Within r2SCAN with spin–orbit coupling, B2 GaIr (remark: The undoped crystal's own electrons and holes change the coefficient by 10 μV/K or more up to 10²¹ per cm³ at 300 K, up to 10²¹ at 600 K and up to 10²¹ at 900 K, and the second set's often at heavier doping and lower temperature too. Those values, of which some even have their sign reversed, hang on the overlap, and on giving electrons and holes the same relaxation time) is found to have a σ/τ (undoped, 300 K) of 470 ×10¹⁸ per Ω m s, a σ/τ (undoped, 600 K) of 470 ×10¹⁸ per Ω m s and a σ/τ (undoped, 900 K) of 470 ×10¹⁸ per Ω m s.

YBi2O4F in P4/mmm was studied in r2SCAN with spin–orbit coupling, where its σ/τ (undoped, 900 K) equals 0.00060 ×10¹⁸ per Ω m s.

Zn2Ni3O8 in C2/m was studied in r2SCAN+U with spin–orbit coupling (remark: The undoped crystal's own electrons and holes change the coefficient by 10 μV/K or more up to 10¹⁹ per cm³ at 900 K, and the second set's often at heavier doping and lower temperature too. Those values hang on the gap, and on giving electrons and holes the same relaxation time. HSE06 gives these bands a gap of 2.32 eV), where its σ/τ (undoped, 600 K) equals 0.00054 ×10¹⁸ per Ω m s and its σ/τ (undoped, 900 K) equals 0.027 ×10¹⁸ per Ω m s.

Within r2SCAN with spin–orbit coupling, cinnabar (HgS) is found to have an intrinsic electrical conductivity in the a direction divided by the relaxation time at 900 K of 0.00032 ×10¹⁸ per Ω m s and a σ_c/τ (undoped, 900 K) of 0.00042 ×10¹⁸ per Ω m s.

Within r2SCAN with spin–orbit coupling, SnMgTm in I4/mmm (remark: The undoped crystal's own electrons and holes change the coefficient by 10 μV/K or more up to 10²⁰ per cm³ at 300 K, up to 10²¹ at 600 K and up to 10²¹ at 900 K, and the second set's often at heavier doping and lower temperature too. Those values hang on the overlap, and on giving electrons and holes the same relaxation time. r2SCAN can close a real gap. In the DFT code and without spin-orbit coupling, HSE06 gives these bands no gap) is found to have an intrinsic electrical conductivity in the a direction divided by the relaxation time at 300 K of 230 ×10¹⁸ per Ω m s, an intrinsic electrical conductivity in the a direction divided by the relaxation time at 600 K of 240 ×10¹⁸ per Ω m s, an intrinsic electrical conductivity in the a direction divided by the relaxation time at 900 K of 240 ×10¹⁸ per Ω m s, a σ_c/τ (undoped, 300 K) of 97 ×10¹⁸ per Ω m s, a σ_c/τ (undoped, 600 K) of 96 ×10¹⁸ per Ω m s and a σ_c/τ (undoped, 900 K) of 97 ×10¹⁸ per Ω m s.

Sr2Ca3Sb4 in P21/c was studied in r2SCAN with spin–orbit coupling (remark: The undoped crystal's own electrons and holes change the coefficient by 10 μV/K or more up to 10¹⁸ per cm³ at 300 K, up to 10²⁰ at 600 K and up to 10²⁰ at 900 K, and the second set's often at heavier doping and lower temperature too. Those values, of which some even have their sign reversed, hang on the gap, and on giving electrons and holes the same relaxation time. r2SCAN usually makes a gap too narrow. HSE06 gives these bands a gap of 0.52 eV), where its σ/τ (undoped, 300 K) equals 0.032 ×10¹⁸ per Ω m s, its σ/τ (undoped, 600 K) equals 1.2 ×10¹⁸ per Ω m s and its σ/τ (undoped, 900 K) equals 4.5 ×10¹⁸ per Ω m s.

TiHfS4 in P2/m was studied in r2SCAN with spin–orbit coupling (remark: The undoped crystal's own electrons and holes change the coefficient by 10 μV/K or more up to 10¹⁹ per cm³ at 600 K and up to 10¹⁹ at 900 K, and the second set's often at heavier doping and lower temperature too. Those values hang on the gap, and on giving electrons and holes the same relaxation time. r2SCAN usually makes a gap too narrow. HSE06 gives these bands a gap of 1.08 eV), where its intrinsic conductivity per unit relaxation time (σ/τ) along the best-conducting principal axis at T = 300 K equals 0.00017 ×10¹⁸ per Ω m s, its intrinsic conductivity per unit relaxation time (σ/τ) along the best-conducting principal axis at T = 600 K equals 0.082 ×10¹⁸ per Ω m s, its intrinsic conductivity per unit relaxation time (σ/τ) along the best-conducting principal axis at T = 900 K equals 0.90 ×10¹⁸ per Ω m s, its σ/τ (no doping, second principal direction, T = 300 K) equals 0.00013 ×10¹⁸ per Ω m s, its σ/τ (no doping, second principal direction, T = 600 K) equals 0.080 ×10¹⁸ per Ω m s and its σ/τ (no doping, second principal direction, T = 900 K) equals 0.79 ×10¹⁸ per Ω m s.

Within HSE06 with spin–orbit coupling, Mg2Cd3TeS4 in I-4m2 is found to have a σ/τ (undoped, 900 K) of 0.00021 ×10¹⁸ per Ω m s.